Simulation summary

AM05 run on LaAlH6 (Fm-3m, No. 225) finished: cell volume per atom = 16 Å3/atom
HISS run on K4Na2PBi (P-6m2) finished: cell volume per atom = 35 Å3/atom
rSCAN run on Ta4VC2N3 (P3m1, No. 156) finished: cell volume per atom = 11 Å3/atom
r2SCAN run on LiFeZrSnO6 (R3, No. 146) (remark: not the ground state) finished: cell volume per atom = 11 Å3/atom
HSE12s run on Y10BC (C2/m) finished: cell volume per atom = 30 Å3/atom
AM05 run on NbSi2C3 (I-4m2, No. 119) finished: cell volume per atom = 12 Å3/atom
HSE06 run on ZrNbWAl9 (Fmm2, No. 42) finished: cell volume per atom = 16 Å3/atom
HSE12 run on SrPd2SiSb (I4mm, No. 107) finished: cell volume per atom = 21 Å3/atom
r2SCAN run on HfTi2Pt4Bi4 (I-42m, No. 121) finished: cell volume per atom = 23 Å3/atom
Stillinger-Weber (force field) run on Hg4SSeTe2 (R3m) finished: cell volume per atom = 30 Å3/atom
PET-MAD-S 1.6 (machine-learned potential) run on Ga4AlBSb6 (P3m1) finished: cell volume per atom = 27 Å3/atom
r2SCAN+SOC run on LaPt2GaGe (I4mm, No. 107) finished: cell volume per atom = 20 Å3/atom